{"compound": "tetragonal europium nickel oxide (Eu2NiO4)", "space_group": "I4/mmm, no. 139", "method": "r2SCAN+U", "distance between the nearest nickel and oxygen atoms [Å]": 1.87, "distance between the nearest europium and oxygen atoms [Å]": 2.29}
{"compound": "orthorhombic Fe3RhPd4 intermetallic", "space_group": "Pmma, no. 51", "method": "r2SCAN meta-GGA", "distance between the nearest iron and palladium atoms [Å]": 2.64, "distance between the nearest iron and rhodium atoms [Å]": 2.66, "shortest Pd–Pd bond length [Å]": 2.67, "shortest Fe–Fe bond length [Å]": 2.69}
{"compound": "Na3Tc2O6", "space_group": "C2/m", "method": "r2SCAN meta-GGA", "distance between the nearest technetium and oxygen atoms [Å]": 1.98, "distance between the nearest sodium and oxygen atoms [Å]": 2.23}
{"compound": "mazorite (Ba3P2O8)", "method": "r2SCAN meta-GGA", "distance between the nearest phosphorus and oxygen atoms [Å]": 1.54, "distance between the nearest barium and oxygen atoms [Å]": 2.65}